Computed values

We ran RPBE//r²SCAN+rVV10 on the reaction F(g) → F(surface) on TiN(100) slab, initially bare, with F surface coverage of 11.2 atoms per square nanometre (0.71 nm² slab cell) (remark: not checked against measurements; the slab may be too thin) and found that its average reaction energy from zero to this coverage is -4.72 eV.

We ran r²SCAN+rVV10 on the reaction H(surface) + HCl(g) → Cl(surface) + H2(g) on Si0.5Ge0.5(100)-(2×1), with one H on each dimer atom, after replacing 3.3 H per nm² by Cl (1.23 nm² cell) (remark: this method missed its lab check on metals; one random arrangement of the alloy) and found that its average reaction energy from zero to this coverage is -0.85 eV and its mean reaction energy between 1.6 nm⁻² and this coverage is -0.84 eV.

When the reaction O(surface) + 2 HBr(g) → 2 Br(surface) + H2O(g) on initially bare (110) surface of rutile TiO2 after exchanging 0.9 oxygen atoms per square nanometer for 2 bromine atoms apiece (1.15 nm² slab cell) is calculated with RPA@PBEsol//r²SCAN+rVV10 (remark: not checked against measurements; a rebuilt layer, which a real surface needn't reach; sensitive to the slab's thickness), the average reaction energy from zero to this coverage is -1.21 eV.

We ran RPBE//r²SCAN+rVV10 on the reaction O(g) → O(surface) on initially bare NiAl(110), after adsorbing 1.1 O per nm² (0.92 nm² cell) (remark: r2SCAN+rVV10 missed its lab check) and found that its average reaction energy from zero to this coverage is -5.56 eV.

We ran rev-vdW-DF2//r²SCAN+rVV10 on the reaction HCl(g) → Cl(surface) + 1/2 H2(g) on Cl-covered Al(100) at a coverage of 12.6 Cl atoms/nm², starting from the clean surface (1.27 nm² slab cell) (remark: r2SCAN+rVV10 missed its lab check; a rebuilt layer, which a real surface needn't reach) and found that its average reaction energy from zero to this coverage is -1.37 eV.

When the reaction H2O(g) → O(surface) + H2(g) on initially bare Ge(100), with buckled dimers (p(2×2)), after adsorbing 9.4 O per nm² (1.28 nm² cell) is calculated with RPBE//r²SCAN+rVV10 (remark: r2SCAN+rVV10 missed its lab check on metals; a rebuilt layer, which a real surface needn't reach), the average reaction energy from zero to this coverage is -0.01 eV.

We ran RPBE//r²SCAN+rVV10 on the reaction HF(g) → F(surface) + 1/2 H2(g) on F-covered Cu(110) at a coverage of 22.3 F atoms/nm², starting from the clean surface (0.72 nm² slab cell) (remark: r2SCAN+rVV10 missed its lab check; a rebuilt layer, which a real surface needn't reach) and found that its average reaction energy from zero to this coverage is 0.49 eV.

We ran (RPA+rSE)@PBEsol//r²SCAN+rVV10 on the reaction O(surface) + 2 HF(g) → 2 F(surface) + H2O(g) on initially bare α-MoO3(010), after replacing 5.4 O per nm² by 2 F each (1.29 nm² cell) (remark: not checked against measurements; a rebuilt layer, which a real surface needn't reach; rSE may overbind here; the slab may be too thin) and found that its average reaction energy from zero to this coverage is -0.50 eV.

We ran r²SCAN+rVV10 on the reaction HI(g) → I(surface) + 1/2 H2(g) on I-covered Pt(111) at a coverage of 5.0 I atoms/nm², starting from the clean surface (0.80 nm² slab cell) (remark: this method missed its lab check; r2SCAN+rVV10's magnetism here may be an artefact) and found that its average reaction energy from zero to this coverage is -1.83 eV.

We ran rev-vdW-DF2//r²SCAN+rVV10 on the reaction O(surface) + 2 HF(g) → 2 F(surface) + H2O(g) on rearranged form of fluorinated β-Ga2O3(010), with terminal F and bridging F, after replacing 1.5 O per nm² by 2 F each (1.37 nm² slab cell) (remark: not checked against measurements) and found that its average reaction energy from zero to this coverage is -0.77 eV and its mean reaction energy between 0.7 nm⁻² and this coverage is -1.01 eV.

When the reaction HBr(g) → HBr(surface, split or whole) on HBr/Si(100) at a coverage of 5.1 HBr per nm², starting from the clean p(2×2) buckled-dimer surface (1.18 nm² slab cell) is calculated with HSE06//r²SCAN+rVV10 (remark: r2SCAN+rVV10 missed its lab check on metals; a rebuilt layer, which a real surface needn't reach), the average reaction energy from zero to this coverage is -2.09 eV and the mean reaction energy between 3.4 nm⁻² and this coverage is -0.51 eV.

When the reaction 1/2 S2(g) → S(surface) on S-covered Ni(100) at a coverage of 16.7 S atoms/nm², starting from the clean surface (0.96 nm² slab cell) is calculated with rev-vdW-DF2//r²SCAN+rVV10 (remark: r2SCAN+rVV10 missed its lab check; a rebuilt layer, which a real surface needn't reach; its electronic state is in doubt), the average reaction energy from zero to this coverage is -2.26 eV and the mean reaction energy between 12.5 nm⁻² and this coverage is -1.73 eV.

We ran RPBE//r²SCAN+rVV10 on the reaction O(surface) + 2 HCl(g) → 2 Cl(surface) + H2O(g) on pristine monoclinic HfO2(-111) slab after swapping 3.1 O atoms per nm² for 2 Cl atoms each (1.31 nm² slab cell) (remark: not checked against measurements) and found that its average reaction energy from zero to this coverage is -0.77 eV and its mean reaction energy between 1.5 nm⁻² and this coverage is -0.30 eV.

When the reaction NH2(surface) + 1/2 F2(g) → F(surface) + 1/2 N2(g) + H2(g) on AlN(10-10), with one NH2 on each top Al and one H on each top N, after replacing 4.3 NH2 per nm² by F (0.93 nm² slab cell) is calculated with rev-vdW-DF2//r²SCAN+rVV10 (remark: not checked against measurements), the average reaction energy from zero to this coverage is -3.16 eV.

When the reaction OH(surface) + HCl(g) → Cl(surface) + H2O(g) on OH-covered bixbyite-type Y2O3(111) with 3.1 nm⁻² bridge-bonded OH, after one-for-one Cl-for-OH exchange of 0.5 OH nm⁻² (1.94 nm² slab cell) is calculated with r²SCAN+rVV10 (remark: not checked against measurements), the average reaction energy from zero to this coverage is -1.10 eV.

When the reaction HCl(g) → HCl(surface, split or whole) on surface-hydroxylated bixbyite In2O3(111) (3.4 × 10¹⁴ bridging OH/cm²) after HCl uptake of 4.5 × 10¹⁴ cm⁻² (1.78 nm² slab cell) is calculated with HSE06//r²SCAN+rVV10 (remark: not checked against measurements; a rebuilt layer, which a real surface needn't reach), the average reaction energy from zero to this coverage is -1.35 eV and the mean reaction energy between 3.4 nm⁻² and this coverage is -0.94 eV.

When the reaction S(surface) + H2O(g) → O(surface) + H2S(g) on ML-MoS2 with a substitutional O density of 2.9 nm⁻² on S sites (1.40 nm² slab cell) is calculated with HSE06//r²SCAN+rVV10 (remark: not checked against measurements), the average reaction energy from zero to this coverage is 1.44 eV and the mean reaction energy between 0.7 nm⁻² and this coverage is 1.46 eV.

We ran (RPA+rSE)@PBEsol//r²SCAN+rVV10 on the reaction HF(g) → HF(surface, split or whole) on F-containing amorphous SiO2 (restructured, HF uptake of 2.8 molecules nm⁻²) (1.45 nm² slab cell) (remark: not checked against measurements; a rebuilt layer, which a real surface needn't reach; one patch of a glass that a learned potential made) and found that its average reaction energy from zero to this coverage is -0.76 eV.

When the reaction N(g) → N(surface) on RuAl(110) slab, initially bare, with N surface coverage of 12.0 atoms per square nanometre (1.00 nm² slab cell) is calculated with rev-vdW-DF2//r²SCAN+rVV10 (remark: r2SCAN+rVV10 missed its lab check; a rebuilt layer, which a real surface needn't reach; r2SCAN+rVV10's magnetism here may be an artefact), the average reaction energy from zero to this coverage is -5.65 eV.

When the reaction N(surface) + 3/2 Cl2(g) → 3 Cl(surface) + 1/2 N2(g) on β-Si3N4(10-10) (bare starting surface) after loss of 2.3 N/nm² and uptake of 3 Cl per N lost (1.32 nm² slab cell) is calculated with RPBE//r²SCAN+rVV10 (remark: not checked against measurements; a rebuilt layer, which a real surface needn't reach), the average reaction energy from zero to this coverage is -5.69 eV.

When the reaction OH(surface) + HCl(g) → Cl(surface) + H2O(g) on hydroxylated monoclinic ZrO2(-111), with 4.5 bridging OH per nm², after replacing 0.8 OH per nm² by Cl (1.33 nm² cell) is calculated with r²SCAN+rVV10 (remark: not checked against measurements), the average reaction energy from zero to this coverage is -0.64 eV.

When the reaction OH(surface) + HBr(g) → Br(surface) + H2O(g) on hydroxylated (0001) surface of α-Al2O3 (15.3 bridging OH per nm²) after OH-to-Br exchange of 5.1 per nm² (1.37 nm² slab cell) is calculated with HSE06//r²SCAN+rVV10 (remark: not checked against measurements; a rebuilt layer, which a real surface needn't reach), the average reaction energy from zero to this coverage is 0.35 eV and the mean reaction energy between 0.7 nm⁻² and this coverage is 0.36 eV.

We ran rev-vdW-DF2//r²SCAN+rVV10 on the reaction Cl(g) → Cl(surface) on Cl-covered Mo(100) at a coverage of 7.6 Cl atoms/nm², starting from the clean surface (0.79 nm² slab cell) (remark: r2SCAN+rVV10 missed its lab check; r2SCAN+rVV10's magnetism here may be an artefact) and found that its average reaction energy from zero to this coverage is -4.44 eV.

When the reaction 1/2 Cl2(g) → Cl(surface) on initially bare Pd(110), after adsorbing 1.2 Cl per nm² (0.86 nm² cell) is calculated with rev-vdW-DF2//r²SCAN+rVV10 (remark: r2SCAN+rVV10 missed its lab check; its electronic state is in doubt; r2SCAN+rVV10's magnetism here may be an artefact), the average reaction energy from zero to this coverage is -1.96 eV.

We ran RPBE//r²SCAN+rVV10 on the reaction HCl(g) → HCl(surface, split or whole) on initially bare MgO(100) surface at HCl coverage of 5.7 nm⁻² (1.41 nm² slab cell) (remark: not checked against measurements; a rebuilt layer, which a real surface needn't reach) and found that its average reaction energy from zero to this coverage is -0.74 eV and its mean reaction energy between 2.8 nm⁻² and this coverage is -0.61 eV.

We ran HSE06//r²SCAN+rVV10 on the reaction HF(g) → HF(surface, split or whole) on OH-bearing a-Ta2O5 + 0.8 HF(ads)/nm² in a rearranged geometry (1.27 nm² slab cell) (remark: not checked against measurements; one patch of a glass that a learned potential made) and found that its average reaction energy from zero to this coverage is -1.09 eV.

We ran rev-vdW-DF2//r²SCAN+rVV10 on the reaction 1/2 H2(g) → H(surface) on wurtzite ZnO(10-10) with 6.0 H/nm² adsorbed on the bare surface (1.34 nm² slab cell) (remark: not checked against measurements) and found that its average reaction energy from zero to this coverage is -0.23 eV and its mean reaction energy between 4.5 nm⁻² and this coverage is -0.22 eV.

When the reaction Br(g) → Br(surface) on Br-covered Ag(100) at a coverage of 3.0 Br atoms/nm², starting from the clean surface (1.33 nm² slab cell) is calculated with r²SCAN+rVV10 (remark: this method missed its lab check), the average reaction energy from zero to this coverage is -3.28 eV.

When the reaction 1/2 O2(g) → O(surface) on O-covered W(110) at a coverage of 1.2 O atoms/nm², starting from the clean surface (0.85 nm² slab cell) is calculated with r²SCAN+rVV10 (remark: this method missed its lab check), the average reaction energy from zero to this coverage is -4.49 eV.

When the reaction 1/2 Cl2(g) → Cl(surface) on Cl-covered Ru(0001) at a coverage of 1.3 Cl atoms/nm², starting from the clean surface (0.76 nm² slab cell) is calculated with r²SCAN+rVV10 (remark: this method missed its lab check), the average reaction energy from zero to this coverage is -2.82 eV.